Relaxed structures from a DFT study of B on Ga's site at the threading screw (c-type) dislocation in GaN (P63mc)

They can include metastable forms and reference structures, such as a clean host or a free molecule. Learned potentials proposed many of the starting structures, and made any amorphous part.

The defect in the dipole's cell (BGa335N336), relaxed in r2SCAN:
672
Lattice="17.5781 -19.2567 2.5678 20.6375 19.2567 -2.5087 0 0 10.3674" pbc="T T T"
N 15.383 13.286 -1.398
N 16.972 10.523 -1.342
N 23.313 10.565 -1.298
N 24.888 13.338 -1.287
N 20.141 10.548 -1.243
N 18.54 13.312 -1.19
N 21.713 13.328 -1.159
N 23.276 16.101 -0.988
Ga 13.756 8.686 -0.923
Ga 26.524 8.738 -0.877
N 20.096 16.091 -0.948
Ga 15.35 11.438 -0.806
Ga 15.356 5.939 -0.664
Ga 24.946 5.976 -0.669
Ga 16.951 8.691 -0.688
Ga 23.336 8.726 -0.662
Ga 24.921 11.485 -0.726
Ga 20.144 8.71 -0.599
Ga 18.536 11.455 -0.621
Ga 21.728 11.472 -0.595
Ga 16.925 14.209 -0.578
Ga 18.559 5.951 -0.514
Ga 21.756 5.964 -0.515
Ga 20.116 14.216 -0.461
Ga 23.311 14.228 -0.507
Ga 23.384 3.216 -0.361
Ga 16.973 3.205 -0.333
Ga 20.178 3.211 -0.288
N 4.234 3.236 -0.244
Ga 18.497 16.961 -0.243
Ga 21.686 16.969 -0.223
Ga 12.2 0.463 0.019
Ga 15.398 0.466 -0.011
Ga 18.597 0.466 -0.003
Ga 21.803 0.472 -0.002
N 7.487 3.223 0.061
N 32.818 3.285 0.06
N 9.257 0.388 0.236
Ga 2.616 2.286 0.24
Ga 23.416 -2.267 0.364
Ga 34.422 2.245 0.422
Ga 5.818 2.284 0.357
N 28.303 -3.168 0.47
Ga 13.83 -2.277 0.483
N 9.052 5.939 0.5
N 31.242 6.004 0.522
Ga 26.628 -2.241 0.577
N 29.562 3.314 0.687
N 10.623 8.69 0.69
Ga 24.998 -5.013 0.768
N 8.942 -3.134 0.781
N 10.738 3.206 0.806
N 29.657 8.755 0.757
N 7.425 -5.911 0.927
Ga 12.245 -5.01 0.915
Ga 10.632 -2.235 0.941
Ga 9.047 2.382 0.872
Ga 7.392 5.026 0.874
Ga 32.919 5.129 0.91
N 28.042 6.016 0.946
Ga 31.291 2.802 1.017
N 12.226 5.933 0.967
N 13.799 8.683 1.033
Ga 26.575 -7.787 1.072
Ga 8.987 7.769 1.146
N 26.478 8.755 1.078
N 15.396 11.427 1.147
Ga 10.652 -7.752 1.155
Ga 28.169 -4.996 1.171
N 31.39 -3.187 1.152
N 24.893 11.509 1.228
N 5.802 -3.154 1.319
N 26.523 3.173 1.331
N 15.381 5.909 1.293
N 24.912 5.958 1.285
N 16.972 8.676 1.266
N 23.317 8.725 1.291
N 18.554 11.461 1.333
Ga 29.742 -7.803 1.437
Ga 9.059 -4.971 1.37
N 13.808 3.13 1.433
Ga 10.585 5.016 1.388
Ga 29.67 5.134 1.372
N 18.565 5.923 1.441
N 21.746 5.94 1.44
N 20.146 8.702 1.355
N 21.723 11.483 1.358
N 16.972 14.227 1.376
N 23.3 14.26 1.448
Ga 7.474 -7.756 1.508
N 34.502 -3.164 1.512
Ga 29.791 -2.173 1.523
Ga 12.168 7.775 1.531
N 20.131 14.241 1.493
N 28.417 0.369 1.555
N 16.987 3.157 1.624
N 23.364 3.17 1.6
Ga 28.103 7.845 1.567
Ga 13.761 10.521 1.64
Ga 31.329 -5.057 1.678
N 7.153 -0.364 1.666
N 20.175 3.169 1.669
Ga 26.516 10.586 1.726
N 18.539 17.001 1.71
N 21.701 17.007 1.732
Ga 5.868 -5.021 1.789
N 4.146 -0.385 1.81
N 32.799 -0.339 1.829
Ga 26.53 5.052 1.828
Ga 15.354 7.771 1.834
Ga 15.373 13.241 1.834
Ga 7.388 -2.246 1.892
N 0.994 -0.403 1.858
N 36.021 -0.4 1.921
N 15.422 0.391 1.944
N 25.026 0.391 1.889
Ga 28.128 2.276 1.865
Ga 13.759 5.02 1.863
Ga 24.932 7.814 1.855
Ga 16.956 10.515 1.887
Ga 23.331 10.563 1.93
Ga 24.92 13.329 1.941
N 29.647 -0.25 2.049
N 12.253 0.287 1.974
N 18.605 0.413 1.952
N 21.803 0.415 1.952
Ga 18.554 7.78 1.993
Ga 21.745 7.798 2
Ga 20.141 10.542 1.987
Ga 18.538 13.284 2.037
Ga 32.893 -2.278 2.143
Ga 12.235 2.217 2.052
Ga 16.962 5.033 2.091
Ga 23.352 5.046 2.08
Ga 21.726 13.305 2.069
Ga 4.235 -2.274 2.191
N 2.605 2.352 2.196
Ga 20.161 5.041 2.155
Ga 23.31 16.063 2.239
N 15.362 -16.038 2.338
N 18.588 -16.028 2.264
N 17.026 -2.337 2.275
N 20.222 -2.331 2.251
N 23.432 -2.338 2.321
Ga 8.799 0.344 2.312
Ga 15.392 2.285 2.312
Ga 24.969 2.29 2.265
N 5.795 2.38 2.307
Ga 20.116 16.044 2.281
N 13.841 -2.358 2.434
Ga 18.582 2.294 2.388
Ga 21.776 2.298 2.381
N 34.416 2.357 2.383
N 16.998 -13.29 2.521
N 20.206 -13.288 2.519
N 18.621 -5.07 2.482
N 21.82 -5.07 2.524
N 26.673 -2.392 2.544
N 18.61 -10.548 2.614
N 17.018 -7.805 2.636
N 20.217 -7.809 2.616
N 15.425 -5.074 2.587
Ga 2.58 0.462 2.594
Ga 5.704 0.475 2.588
N 13.818 -13.25 2.679
N 23.421 -13.296 2.694
N 21.815 -10.552 2.685
N 15.415 -10.534 2.699
N 23.417 -7.811 2.749
N 25.018 -5.067 2.722
Ga 17.018 -0.453 2.694
Ga 26.566 -0.487 2.715
Ga 20.203 -0.449 2.688
Ga 23.399 -0.445 2.703
Ga 34.436 0.444 2.688
Ga 37.624 0.453 2.673
Ga 31.344 0.6 2.695
Ga 16.992 -16.979 2.818
N 13.819 -7.802 2.807
Ga 13.851 -0.456 2.751
N 8.96 2.269 2.828
N 31.234 2.51 2.844
N 7.419 5.054 2.827
N 25.017 -10.562 2.913
N 12.209 -10.514 2.933
N 12.235 -5.081 2.867
N 10.679 -2.416 2.901
N 32.859 5.106 2.862
N 26.607 -7.813 3.027
Ga 18.627 -3.199 2.973
Ga 21.817 -3.194 3.001
Ga 4.193 3.21 2.982
Ga 18.604 -14.224 3.073
N 10.611 -7.754 3.112
N 28.214 -5.083 3.128
Ga 15.451 -3.203 3.067
Ga 10.717 -0.529 3.106
N 9.031 7.755 3.104
Ga 15.421 -14.228 3.154
Ga 21.789 -14.224 3.153
Ga 20.203 -11.468 3.246
Ga 17.035 -5.952 3.206
Ga 20.216 -5.952 3.178
Ga 25.016 -3.182 3.17
Ga 17.02 -11.467 3.252
Ga 18.618 -8.71 3.261
Ga 21.801 -8.711 3.321
Ga 23.398 -5.95 3.3
N 9.008 -4.98 3.33
Ga 7.372 3.175 3.273
N 10.628 4.964 3.349
N 29.627 5.076 3.324
Ga 23.385 -11.474 3.403
Ga 13.845 -11.43 3.413
Ga 15.439 -8.701 3.353
N 29.791 -7.816 3.394
Ga 13.858 -5.959 3.391
Ga 12.304 -3.229 3.368
Ga 32.928 3.247 3.36
Ga 24.978 -8.721 3.531
N 7.43 -7.738 3.466
N 29.936 -2.454 3.493
N 12.208 7.74 3.489
N 28.066 7.825 3.522
Ga 12.244 -8.679 3.587
Ga 26.565 -5.964 3.589
N 31.419 -5.102 3.623
N 13.796 10.509 3.596
Ga 10.655 -11.422 3.713
Ga 10.655 -5.916 3.736
N 5.838 -4.97 3.747
Ga 28.209 -3.25 3.67
Ga 8.979 5.916 3.725
Ga 31.288 5.977 3.749
N 26.484 10.583 3.681
N 27.968 2.244 3.792
N 13.802 4.979 3.82
N 26.469 5.046 3.781
N 15.384 7.752 3.789
N 24.9 7.81 3.809
N 16.977 10.516 3.84
N 15.396 13.262 3.784
Ga 9.062 -8.669 3.917
Ga 28.153 -8.727 3.861
N 7.422 -2.166 3.85
N 18.564 7.769 3.946
Ga 10.574 8.683 3.917
N 20.143 10.547 3.94
N 23.312 10.568 3.884
N 24.888 13.34 3.897
Ga 29.752 -5.987 4.025
Ga 9.076 -3.153 3.985
N 12.244 2.175 3.996
Ga 10.566 3.133 3.998
Ga 29.585 3.253 3.966
N 16.976 5.005 4.045
N 23.318 5.029 4.034
N 21.733 7.79 3.954
Ga 29.701 8.745 3.985
N 18.546 13.305 3.992
N 21.715 13.328 4.024
N 4.243 -2.228 4.146
N 32.989 -2.245 4.087
Ga 29.688 -0.657 4.128
N 20.152 5.02 4.109
Ga 7.473 -5.914 4.154
N 24.888 2.252 4.218
Ga 12.158 5.921 4.194
Ga 28.091 6.004 4.189
N 20.104 16.086 4.237
N 23.279 16.1 4.196
N 15.389 2.244 4.266
N 18.568 2.261 4.342
N 21.737 2.267 4.334
Ga 13.755 8.682 4.261
Ga 26.514 8.748 4.31
Ga 31.405 -3.315 4.368
Ga 15.355 11.423 4.379
Ga 5.887 -3.167 4.544
N 2.629 0.503 4.547
N 5.838 0.535 4.52
Ga 15.352 5.939 4.52
Ga 24.924 5.99 4.513
Ga 16.95 8.687 4.496
Ga 23.329 8.731 4.521
Ga 24.918 11.488 4.458
N 26.301 -0.602 4.612
N 16.978 -0.492 4.648
N 20.153 -0.489 4.64
N 23.293 -0.495 4.648
N 34.478 0.491 4.642
N 37.655 0.494 4.627
Ga 26.505 3.244 4.586
Ga 20.142 8.71 4.585
Ga 18.538 11.451 4.563
Ga 21.728 11.473 4.588
Ga 16.932 14.195 4.605
Ga 34.516 -3.228 4.739
N 13.776 -0.505 4.707
N 31.292 0.432 4.664
Ga 13.749 3.194 4.656
Ga 18.553 5.953 4.67
Ga 21.744 5.969 4.67
Ga 20.118 14.213 4.724
Ga 23.311 14.229 4.678
N 16.988 -16.914 4.774
Ga 23.34 3.225 4.832
N 18.6 -3.229 4.927
Ga 7.499 -0.399 4.905
N 4.241 3.238 4.939
Ga 16.963 3.207 4.851
Ga 20.157 3.217 4.898
Ga 18.501 16.954 4.94
N 18.598 -14.176 5.027
N 15.394 -3.227 5.024
N 21.8 -3.234 4.956
Ga 4.245 -0.446 5.043
Ga 27.892 0.433 4.963
Ga 21.689 16.968 4.962
N 15.399 -14.177 5.108
N 21.796 -14.17 5.106
N 20.211 -5.969 5.132
N 25 -3.257 5.127
Ga 1.04 -0.458 5.087
Ga 32.876 -0.495 5.095
N 10.46 -0.401 5.088
N 17.005 -11.44 5.205
N 20.206 -11.442 5.199
N 18.609 -8.704 5.214
N 17.007 -5.963 5.16
Ga 36.067 -0.472 5.152
Ga 12.197 0.463 5.203
Ga 15.388 0.466 5.172
Ga 18.571 0.466 5.18
Ga 21.735 0.472 5.182
Ga 24.872 0.474 5.177
N 7.49 3.224 5.245
N 15.407 -8.694 5.307
N 21.813 -8.713 5.275
N 13.797 -5.952 5.347
N 23.414 -5.982 5.256
N 12.166 -3.196 5.332
N 32.821 3.219 5.292
N 23.408 -11.457 5.357
N 13.809 -11.423 5.367
N 9.258 0.388 5.419
Ga 2.626 2.288 5.424
Ga 18.591 -16.052 5.491
N 12.2 -8.684 5.543
N 25.013 -8.733 5.488
N 26.612 -5.986 5.549
Ga 17.011 -2.282 5.504
Ga 20.198 -2.282 5.479
Ga 23.38 -2.274 5.543
Ga 5.822 2.285 5.542
Ga 15.409 -16.059 5.557
N 28.229 -3.233 5.63
Ga 34.47 2.249 5.618
Ga 17.013 -13.299 5.75
Ga 20.192 -13.298 5.748
N 10.61 -11.438 5.668
N 10.589 -5.919 5.695
Ga 18.615 -5.033 5.712
Ga 13.827 -2.277 5.667
N 9.052 5.939 5.684
N 31.243 5.984 5.701
Ga 18.61 -10.543 5.845
N 28.198 -8.747 5.818
Ga 20.207 -7.789 5.846
Ga 15.43 -5.03 5.818
Ga 21.799 -5.036 5.753
Ga 26.545 -2.275 5.766
Ga 13.85 -13.271 5.924
Ga 23.375 -13.308 5.92
Ga 15.433 -10.53 5.933
Ga 21.793 -10.548 5.915
N 9.02 -8.678 5.872
Ga 17.024 -7.783 5.867
Ga 31.245 2.212 5.882
N 29.603 3.219 5.9
N 10.621 8.688 5.874
N 29.665 8.752 5.94
Ga 13.837 -7.776 6.038
Ga 23.39 -7.798 5.979
N 29.791 -5.985 5.982
Ga 24.973 -5.041 5.953
N 8.942 -3.133 5.964
N 10.738 3.206 5.989
Ga 24.979 -10.566 6.141
N 7.425 -5.91 6.11
Ga 12.244 -5.01 6.099
Ga 10.631 -2.235 6.125
Ga 9.048 2.382 6.056
Ga 7.392 5.026 6.058
Ga 32.878 5.037 6.087
N 28.077 5.996 6.14
Ga 12.243 -10.521 6.163
N 12.225 5.933 6.151
N 13.796 8.683 6.217
Ga 10.65 -7.751 6.339
Ga 26.565 -7.805 6.255
N 31.421 -3.255 6.302
Ga 8.986 7.768 6.33
N 26.488 8.751 6.265
N 15.394 11.421 6.332
Ga 28.138 -5.047 6.356
N 24.895 11.51 6.414
N 5.804 -3.154 6.503
N 26.463 3.285 6.535
Ga 29.715 5.043 6.534
N 15.379 5.91 6.477
N 24.892 5.996 6.468
N 16.971 8.675 6.45
N 20.143 8.705 6.539
N 23.31 8.738 6.475
N 18.553 11.46 6.517
N 21.72 11.49 6.542
Ga 29.739 -7.817 6.622
Ga 9.059 -4.97 6.554
Ga 29.739 -2.375 6.607
N 13.805 3.13 6.617
Ga 10.585 5.016 6.572
N 18.561 5.926 6.625
N 21.738 5.949 6.625
N 16.966 14.215 6.56
N 23.297 14.262 6.632
Ga 7.473 -7.753 6.693
N 34.518 -3.185 6.694
Ga 12.166 7.775 6.715
Ga 28.12 7.83 6.747
N 20.124 14.245 6.678
N 27.661 0.594 6.757
N 16.98 3.16 6.808
N 23.336 3.188 6.787
Ga 13.756 10.522 6.824
Ga 31.341 -5.093 6.856
N 7.155 -0.364 6.851
N 20.162 3.175 6.854
Ga 26.52 10.584 6.909
N 18.507 17 6.895
N 21.686 17.009 6.917
Ga 5.868 -5.02 6.973
N 1.012 -0.404 7.044
N 4.153 -0.385 6.994
Ga 28.07 2.322 7.027
Ga 13.758 5.02 7.047
Ga 26.517 5.111 7.015
Ga 15.353 7.772 7.018
Ga 24.925 7.834 7.041
Ga 15.365 13.235 7.017
Ga 7.388 -2.245 7.076
N 32.954 -0.387 7.054
N 36.07 -0.409 7.113
N 15.412 0.392 7.128
N 18.579 0.415 7.137
N 21.734 0.42 7.139
N 24.843 0.404 7.123
Ga 16.954 10.514 7.072
Ga 23.328 10.572 7.115
Ga 24.919 13.331 7.125
N 12.249 0.287 7.159
Ga 12.233 2.217 7.236
Ga 18.552 7.782 7.177
Ga 21.743 7.803 7.185
Ga 20.14 10.544 7.171
Ga 18.534 13.283 7.222
Ga 32.893 -2.314 7.316
N 29.97 -0.632 7.289
Ga 16.96 5.034 7.275
Ga 20.157 5.045 7.34
Ga 23.347 5.058 7.263
Ga 21.721 13.311 7.254
N 18.602 -16.022 7.446
Ga 4.236 -2.274 7.375
N 20.203 -2.333 7.436
Ga 24.959 2.304 7.426
N 2.614 2.353 7.38
Ga 23.301 16.066 7.423
N 15.39 -16.027 7.515
N 17.016 -2.338 7.459
N 23.389 -2.339 7.503
Ga 8.8 0.345 7.497
Ga 15.389 2.285 7.496
N 5.8 2.381 7.491
Ga 20.097 16.052 7.464
N 13.837 -2.359 7.619
Ga 18.575 2.296 7.572
Ga 21.765 2.302 7.563
N 34.464 2.339 7.576
N 16.999 -13.287 7.704
N 20.208 -13.287 7.702
N 18.614 -5.073 7.667
N 21.809 -5.076 7.708
N 26.602 -2.336 7.736
N 18.608 -10.549 7.798
N 17.014 -7.809 7.82
N 20.213 -7.812 7.8
N 15.421 -5.076 7.772
Ga 26.524 -0.389 7.844
Ga 2.589 0.463 7.78
Ga 5.707 0.476 7.773
N 13.796 -13.279 7.876
N 23.422 -13.296 7.877
N 21.815 -10.552 7.869
N 15.407 -10.543 7.885
N 23.413 -7.812 7.934
N 25.003 -5.065 7.909
Ga 13.846 -0.457 7.936
Ga 17.005 -0.454 7.88
Ga 20.17 -0.45 7.877
Ga 23.32 -0.446 7.896
Ga 31.383 0.447 7.86
Ga 34.485 0.429 7.897
Ga 37.644 0.452 7.862
N 31.284 2.332 7.94
Ga 17.011 -16.975 8.001
N 13.816 -7.805 7.991
N 8.963 2.271 8.013
N 7.421 5.057 8.011
N 32.859 5.08 8.04
N 25.016 -10.563 8.097
N 12.206 -10.522 8.117
N 12.233 -5.082 8.051
N 10.676 -2.417 8.085
N 26.6 -7.816 8.211
Ga 18.616 -3.203 8.157
Ga 21.796 -3.202 8.185
Ga 4.198 3.212 8.166
Ga 15.421 -14.226 8.337
Ga 18.606 -14.221 8.256
Ga 21.791 -14.223 8.337
N 10.612 -7.756 8.296
N 28.182 -5.078 8.315
Ga 15.446 -3.205 8.252
Ga 24.983 -3.173 8.338
Ga 10.715 -0.53 8.292
N 9.033 7.759 8.288
Ga 17.019 -11.467 8.435
Ga 20.202 -11.467 8.43
Ga 18.616 -8.712 8.445
Ga 17.03 -5.956 8.391
Ga 20.209 -5.956 8.363
Ga 32.897 3.196 8.438
Ga 15.434 -8.709 8.537
Ga 21.798 -8.712 8.506
Ga 23.389 -5.951 8.485
N 9.007 -4.98 8.515
Ga 7.375 3.177 8.458
N 10.63 4.966 8.534
N 29.673 5.039 8.492
Ga 13.833 -11.453 8.596
Ga 23.384 -11.474 8.587
N 29.782 -7.818 8.577
N 7.433 -7.739 8.65
Ga 13.855 -5.962 8.575
Ga 12.302 -3.231 8.552
B 30.124 -1.169 8.598
Ga 24.974 -8.723 8.717
N 29.858 -2.592 8.656
N 12.209 7.742 8.673
N 28.079 7.808 8.703
Ga 12.242 -8.686 8.77
Ga 26.547 -5.968 8.778
N 31.407 -5.126 8.806
N 13.795 10.515 8.78
Ga 10.655 -11.445 8.893
Ga 10.654 -5.917 8.919
N 5.836 -4.97 8.932
Ga 28.115 -3.235 8.854
Ga 8.982 5.919 8.909
Ga 31.306 5.972 8.922
N 26.488 10.576 8.864
Ga 28.148 -8.73 9.046
N 7.418 -2.165 9.035
N 28.123 2.238 9.003
N 13.805 4.979 9.005
N 26.502 5.032 8.974
N 15.385 7.753 8.973
N 24.908 7.801 8.996
Ga 9.065 -8.673 9.1
Ga 29.758 3.201 9.069
N 18.565 7.769 9.13
N 21.737 7.787 9.138
Ga 10.576 8.689 9.101
Ga 29.732 -5.986 9.203
Ga 9.073 -3.154 9.169
N 12.248 2.176 9.181
Ga 10.569 3.134 9.184
N 16.981 5.004 9.23
N 23.336 5.025 9.219
Ga 29.706 8.74 9.167
Ga 7.472 -5.915 9.338
N 32.936 -2.317 9.261
N 4.237 -2.227 9.331
N 20.161 5.017 9.294
N 24.955 2.266 9.388
Ga 12.161 5.923 9.378
Ga 28.127 5.979 9.356
N 15.397 2.244 9.45
N 18.584 2.26 9.527
N 21.772 2.265 9.52
Ga 31.35 -3.36 9.586
N 30.762 -0.272 9.627
Ga 5.882 -3.166 9.728
N 2.609 0.5 9.734
N 5.83 0.534 9.706
Ga 26.585 3.222 9.743
N 16.996 -0.489 9.835
N 20.199 -0.483 9.833
N 26.686 -0.451 9.823
N 34.312 0.461 9.848
N 37.6 0.487 9.819
Ga 13.755 3.194 9.84
Ga 34.488 -3.238 9.918
N 13.783 -0.504 9.893
N 23.411 -0.482 9.853
N 17.004 -16.915 9.959
Ga 28.353 0.528 9.962
N 18.613 -3.224 10.112
N 21.827 -3.222 10.143
Ga 7.494 -0.399 10.089
N 18.603 -14.174 10.211
N 15.399 -3.225 10.208
Ga 32.634 -0.574 10.233
Ga 4.233 -0.445 10.227
N 15.409 -14.178 10.293
N 21.799 -14.167 10.29
N 17.011 -5.961 10.345
N 20.22 -5.963 10.317
N 25.059 -3.206 10.305
Ga 1.01 -0.457 10.271
Ga 35.982 -0.473 10.331
N 10.461 -0.401 10.273
Ga 25.04 0.485 10.291
N 17.008 -11.438 10.389
N 20.209 -11.438 10.383
N 18.613 -8.701 10.399
N 23.433 -5.962 10.442
N 23.412 -11.452 10.541
N 13.809 -11.43 10.549
N 15.408 -8.695 10.491
N 21.82 -8.705 10.46
N 13.799 -5.951 10.531
N 12.168 -3.196 10.516
Ga 15.425 -16.057 10.746
Ga 18.599 -16.049 10.675
N 12.203 -8.685 10.726
N 25.021 -8.723 10.673
N 26.635 -5.961 10.738
Ga 17.02 -2.281 10.688
Ga 20.215 -2.279 10.663
Ga 17.018 -13.296 10.933
Ga 20.195 -13.295 10.932
N 10.617 -11.443 10.85
N 10.59 -5.92 10.879
Ga 18.621 -5.03 10.896
Ga 21.811 -5.028 10.938
Ga 18.612 -10.54 11.029
N 28.201 -8.739 11.003
Ga 20.211 -7.785 11.031
Ga 15.433 -5.029 11.002
Ga 13.846 -13.286 11.087
Ga 23.378 -13.304 11.104
Ga 15.432 -10.533 11.113
Ga 21.797 -10.543 11.099
N 9.022 -8.682 11.056
Ga 17.026 -7.782 11.05
Ga 13.839 -7.775 11.221
Ga 23.398 -7.786 11.162
N 29.799 -5.97 11.161
Ga 24.983 -10.558 11.325
Ga 12.246 -10.523 11.343
